DFT results

otherwise H-terminated Si(110), band of the Ge-H stretch of GeH bonded to Ge and two Si (one mode per cell) at the reacting site before the step GeH3* → GeH* + H2(g) (at two bonded surface atoms (Ge-GeH3 and Ge-H)), 1.3 nm² cell by rev-vdW-DF2 → harmonic wavenumber 1971 cm-1
amorphous SiO₂ with 4.1 OH/nm², band of the bend of OH bonded to Si (mixed with the Si-O stretch of OH bonded to Si; motion of the slab's own bonds; the 3rd highest in wavenumber of 3 such; one mode per cell) at the reacting site before the step O-H* + O-SiMe2(NMe2)* → (O)2SiMe2* + HNMe2 (earlier: SiMe2(NMe2)2 binds at O-H and loses NMe2 as HNMe2), 1.5 nm² cell by r2SCAN+rVV10 (remark: such values missed their lab check in r2SCAN+rVV10; one small patch, and a learned potential made the glass) → harmonic wavenumber 1046 cm-1
NH₂/NH-terminated β-Si₃N₄(0001) (6.0 NH₂ nm⁻², 6.0 NH nm⁻²), band of the antisymmetric Si-N stretch of NH bonded to two Si (one mode per cell) at the reacting site after the step N-H* + Si(nPr)Cl3 → N-Si(nPr)Cl2* + HCl, 1.5 nm² cell by rev-vdW-DF2 (remark: such values missed their lab check in r2SCAN+rVV10; the product may have lower forms) → harmonic wavenumber 993 cm-1
HfO2 [Pca21], Si on Hf's site next to interstitial H, charge -1, C1 symmetry, local vibrational mode: the 2nd highest of 6, a bend or wag of H across its bond to Si by r2SCAN meta-GGA → harmonic wavenumber 974 cm-1